[r2SCAN+rVV10] AlBN2 [P-6m2]: crystal density = 2.236 g cm⁻³, avg. NN distance rNN = 1.651 Å, a-axis length = 2.860 Å, average distance from the Al site to its 3 nearest neighbors = 1.651 Å